First-principles data

Calculations on Sc3Mg3CuGe2 in P-62m, #189 with r2SCAN yield an electrons per atom (filled shells, Ge 4p) of 3.8 and a band centre from the Fermi level (filled shells, Ge 4p) of -2.76 eV.
With r2SCAN, we obtain for Bi2CuVO7 in P-1, #2 a bulk over shear modulus of 2.19, a longitudinal sound speed of 4.14 km/s, a transverse sound speed of 2.21 km/s, a mean sound speed of 2.47 km/s, a Debye temperature of 307 K and a minimum lattice thermal conductivity of 0.83 W/(m K).
With r2SCAN, we obtain for BaSrZnF6 in P-31c, #163 a mean Bader charge (Ba) of 1.75 e, a mean Bader charge (Sr) of 1.71 e, a mean Bader charge (Zn) of 1.51 e and a mean Bader charge (F) of -0.83 e.
Calculations on NpIClF in R3m, #160 with r2SCAN+rVV10 yield a mean Bader basin volume (Np) of 19.8 Å³, a mean Bader basin volume (I) of 43.9 Å³, a mean Bader basin volume (Cl) of 30.8 Å³ and a mean Bader basin volume (F) of 11.5 Å³.
With r2SCAN+rVV10, we obtain for ZnC2O4·4H2O in P3121 a hole mass (along c) of 5.6 m_e.
With r2SCAN, we obtain for Na2MgZn2Se4 in C2/m, #12 a theoretical least direct gap of 2.20 eV.
With r2SCAN, we obtain for PtRu2O6 in P-3m1 a hole mass (in the ab plane) of 3.8 m_e and a hole mass (along c) of 1.3 m_e.
Calculations on VP4O12 in C2/c with r2SCAN+U yield a theoretical band gap of 1.05 eV.
Calculations on BaP in P-62m, #189 with r2SCAN+rVV10 yield a bulk modulus of 41 GPa.
Calculations on Sc6Au5Zn in Cmmm, #65 with r2SCAN yield a reflectance (450 nm) of 32 %, a reflectance (550 nm) of 35 %, a reflectance (633 nm) of 47 % and a reflectance (650 nm) of 49 %.
Calculations on LaRh2Cu3 in P6/mmm with r2SCAN yield an interband ε2 (3 eV) of 14 and an interband ε2 (5 eV) of 7.1.
Calculations on BaCaMo2O8 in I-4m2 with r2SCAN shifted to the HSE06 gap yield a refractive index at 589 nm (across c) of 1.88 and a refractive index at 589 nm (along c) of 1.99.
Calculations on Ga2SnGeS6 in Fdd2, #43 with r2SCAN+rVV10 yield a mean electron effective mass of 0.57 m_e.
Calculations on U2MnCo3Si4 in P-4m2 with r2SCAN yield a mean Bader charge (U) of 1.56 e, a mean Bader charge (Mn) of 0.24 e, a mean Bader charge (Co) of -0.81 e and a mean Bader charge (Si) of -0.23 e.
With r2SCAN, we obtain for Ca2CuSn2 in C2/m, #12 a states at the Fermi level of 0.31 per eV per atom.
With r2SCAN, we obtain for NiPd2Pt9 in P4/mmm an electrons per atom (filled shells, Ni 3d) of 8.7, a band centre from the Fermi level (filled shells, Ni 3d) of -2.17 eV, an electrons per atom (filled shells, Pd 4d) of 9.2, a band centre from the Fermi level (filled shells, Pd 4d) of -2.83 eV, an electrons per atom (filled shells, Pt 5d) of 8.9 and a band centre from the Fermi level (filled shells, Pt 5d) of -3.40 eV.